With r2SCAN ΔSCF on r2SCAN+rVV10 geometries, we obtain for a surface O atom (bonded to H, and to C of the adsorbate; donating an H bond to O; 0.5 Å above the adsorbate-free surface's top heavy atom) beside reacted HNCO (turned into CH2NO2 (with OH from the slab, on Si)) on α-cristobalite SiO2(101) with 4.9 single silanols per nm² (coverage 0.61 per nm²) (remark: its lab check passed, but had no case like this; other products may be lower) a core-level O 1s binding energy (from the vacuum level of the adsorbate-free surface, calibrated to one measured line) of 539.56 eV, a core-level O 1s binding-energy shift (relative to the substrate's own line) of 1.59 eV, an initial-state part of the O 1s shift (relative to the substrate's own line) of 1.19 eV and a final-state (screening) part of the O 1s shift (relative to the substrate's own line) of 0.40 eV.
Calculations on an O atom (in C3H9OSi; bonded to C and Si, and to Al of the surface) of reacted SiMe3(OMe) (split into C3H9OSi (on Al and O) and CH3 (on Al)) on clean α-Al2O3(0001) (adsorbed at a surface density of 0.73 × 10¹⁴ per cm²) with HSE06 ΔSCF on r2SCAN+rVV10 geometries (remark: its lab check passed, but had no case like this; other products may be lower) yield a core-level O 1s binding energy (from the vacuum level of the adsorbate-free surface, calibrated to one measured line) of 538.57 eV and a core-level O 1s binding-energy shift (relative to the substrate's own line) of 3.34 eV.